[rev-vdW-DF2] tetragonal AlInS2 [I-42d, No. 122]: effective mass of electrons = 0.38 m0
[rVV10] triclinic C10H11NTe [P-1, No. 2], P = 1 GPa: effective mass of electrons = 1.99 m0
[AM05] ZnIn2SnO6 [R3]: effective mass of electrons = 0.17 m0
[PBEsol] Ca4Bi2O [I4/mmm], +1.5% biaxial strain in the (100) plane: effective mass of electrons = 0.20 m0
[mBJ] RbAlSe2O8 [P-3m1]: effective mass of electrons = 0.61 m0
[PBEsol] orthorhombic BeSiN2, -1.5% equibiaxial strain in (010): effective mass of electrons = 0.47 m0
[HSE06+D3(BJ)] orthorhombic C4H12Si [Pnma, No. 62]: effective mass of electrons = 0.59 m0
[rVV10] fcc Ar [Fm-3m], at 1.5 GPa: effective mass of electrons = 0.49 m0; vs experiment: Ar (solid, Fm-3m) at ambient pressure: electron mass 0.5 m_e (from Wannier series of Xe impurity, impurity exciton spectra)
[SCAN] monoclinic GaAl3Cd2S8 [C2, No. 5]: effective mass of electrons = 0.27 m0
[r²SCAN+D3(BJ)] trigonal Al2Ca2Se3Te2 [P-3m1, No. 164]: effective mass of electrons = 0.35 m0
[r²SCAN] tetragonal B2PAs [I-42d, No. 122]: effective mass of electrons = 0.30 m0
[LDA] Mo2O2ICl7 [P1]: effective mass of electrons = 1.36 m0
[SCAN] tetragonal GeTiO3 [P4mm, No. 99] (remark: doubtful): effective mass of electrons = 1.29 m0
[r²SCAN] Ba2Al3InO8 [P3]: effective mass of electrons = 0.49 m0
[PBEsol] BeAs2 [C2/c], +0.8% biaxial strain in the (001) plane (remark: doubtful: the gap is so narrow that the bands may be inverted): effective mass of electrons = 0.11 m0
[HLE16] monoclinic BiLuSr2O6 [C2/m, No. 12]: effective mass of electrons = 0.60 m0
[HSE06+D3] triclinic C14H12Cl6Si2 [P-1, No. 2] (remark: doubtful): effective mass of electrons = 2.35 m0
[TASK] C2H6N10O2 [P-1], -1% biaxial strain in the (001) plane (remark: doubtful): effective mass of electrons = 4.95 m0
[HSE06] rhombohedral Ti2SrBaO6 [R3m, No. 160]: effective mass of electrons = 0.77 m0
[r²SCAN] orthorhombic BiBa2KO5 [Immm, No. 71], -0.5% equibiaxial strain in (010): effective mass of electrons = 0.76 m0
[PBEsol] PbCd2ZnSe4 [P1]: effective mass of electrons = 0.35 m0
[TM] orthorhombic Au2Cs4PSb [Amm2, No. 38]: effective mass of electrons = 0.42 m0
[HSE06] NaYIn2Br6 [R3] (remark: doubtful): effective mass of electrons = 1.10 m0
[r²SCAN+D3(BJ)] trigonal W2Mo2S7Te [P3m1, No. 156]: effective mass of electrons = 0.42 m0